Calculated properties

Formula	Case	Functional	Remark	Result
α-quartz silicon(IV) oxide	N$_{\mathrm{O}}$–H$_{\mathrm{i}}$ complex, charge -1, spin 1/2, about C1 symmetry, nucleus: O with 2 Si at 1.60 to 1.62 Å, 3.63 Å from the atom with the most spin	HSE06 hybrid DFT	this charge is never the stable one	net p spin on the atom (in its PAW sphere) 0.001 electrons
a-InGaZnO$_{4}$ obtained at a quenching rate of 3 K ps⁻¹	O atom (bonded to 1 In, 1 Ga and 1 Zn at 1.89 to 2.07 Å), defect-free, quenched sample 5	r²SCAN with semicore states	such values missed their lab check; a learned potential made the glass	quadrupole coupling C_Q of ¹⁷O 4.60 MHz